Calculated properties

r²SCAN+rVV10 run on TiNb₅SnTe in Pmm2 finished: shear modulus = 68 GPa, Young's modulus = 180 GPa